Simulation summary

We ran r²SCAN on YHfFe₄ (No. 216) and found that its shear modulus is 71.9 GPa, its Young's modulus is 181 GPa, its Poisson ratio is 0.26, its density is 8.77 g/cm³, its hydrostatic bulk modulus is 124 GPa and its universal anisotropy index is 0.10. When double perovskite cesium sodium yttrium chloride is calculated with r2SCAN+rVV10, the shear modulus is 14.2 GPa, the Young's modulus is 35.8 GPa, the Poisson ratio is 0.26, the density is 3.26 g/cm³, the hydrostatic bulk modulus is 24.6 GPa and the universal anisotropy index is 0.38. We ran r2SCAN+rVV10 on C₁₂H₃₆Cl₃CrO₆S₆ (No. 148) and found that its shear modulus is 6.5 GPa, its Young's modulus is 16.8 GPa, its Poisson ratio is 0.31, its density is 1.59 g/cm³, its hydrostatic bulk modulus is 13.0 GPa and its universal anisotropy index is 1.7. When KNaLiPS₄ (No. 82) is calculated with r²SCAN, the shear modulus is 14.7 GPa, the Young's modulus is 37.7 GPa, the Poisson ratio is 0.28, the density is 2.07 g/cm³, the hydrostatic bulk modulus is 27.5 GPa and the universal anisotropy index is 0.35.